First-principles data

tetragonal MgCdTe2 (magnesium cadmium telluride) [I-42d, No. 122] was studied in r2SCAN meta-GGA, where its K_0 equals 39 GPa.

Mg5STe4 [R3m] was studied in GGA-PBEsol, where its direction-averaged hole mass m_h (harmonic mean) equals 0.473 m_e.